Computed values

[r²SCAN ΔSCF] a-InGaZnO4, In atom (neighbours O at 2.12, 2.17, 2.17, 2.22, 2.26 and 2.27 Å; nearest metal Ga at 2.97 Å), sample 8, generated by quenching, no defect introduced (remark: not checked against measurements; a learned potential made the glass): In 3d core-level binding energy shift relative to the In average in the defect-free film = 0.30 eV